crystal & system & method & remark & minimum Cl–Ga bond distance to the substrate [Å] & d_max(Cl–Ga_surf) [Å] & height h above the top non-H atom of the adsorbate-free slab [Å] \\
\hline
bare β-Ga₂O₃ (010) surface & Cl atom (bonded to 2 Ga of the surface) of reacted MoO2Cl2 (split into ClMoO2 (on Ga and O) and Cl (on Ga)), coverage = 0.73/nm2 & r2SCAN+rVV10 & the surface is metastable, as it has a lower form; other products may be lower & 2.29 & 2.41 & 1.6 \\